Rb₂Nd₂NpS₆ (space group C2/m)
functional: r²SCAN+rVV10
formation energy: -2.04 eV per atom

Ra₂MnSi₂O₇ (space group P4̄2₁m)
functional: r²SCAN+U
formation energy: -3.07 eV per atom

FrRb₂Au₃Sb₂ (space group R3̄m)
functional: r²SCAN+rVV10
formation energy: -0.53 eV per atom

Li₃Ge₂Cl₇ (space group Cmc2₁)
functional: r2SCAN
formation energy: -1.44 eV per atom

ordered Ta₀.₄₃₇₅Nb₀.₅₆₂₅ (space group Pm3̄m)
functional: r2SCAN
formation energy: 0.01 eV per atom

CsTlAgCl₃ (space group P2₁/m)
functional: r²SCAN+rVV10
formation energy: -1.37 eV per atom

Ca₃Cu₅Ga₆ (space group Pmmn)
functional: r2SCAN
formation energy: -0.35 eV per atom

Ra₆Ru₃O₁₂Cl₂ (space group P3̄m1)
functional: r2SCAN
formation energy: -2.25 eV per atom

AgTa(AsO₄)₂ (space group P3̄m1)
functional: r2SCAN
formation energy: -1.64 eV per atom

Y2Ir5InGa2 (space group P4/mbm)
functional: r2SCAN
formation energy: -0.68 eV per atom

WRh₃Al₂ (space group P4/mmm)
functional: r2SCAN
formation energy: -0.80 eV per atom

LaMg₂Ag₂In₂ (space group R3̄m)
functional: r2SCAN
formation energy: -0.34 eV per atom

Mg₃Ni₉GeC₂ (space group P3̄m1)
functional: r2SCAN
formation energy: -0.14 eV per atom

Ta₂VCr₃ (space group R3̄m)
functional: r2SCAN
formation energy: -0.03 eV per atom

Rb₂NaAgCl₅ (space group Cmc2₁)
functional: r²SCAN+rVV10
formation energy: -1.67 eV per atom

La₂Y₃Pd₂ (space group C2/m)
functional: r2SCAN
formation energy: -0.52 eV per atom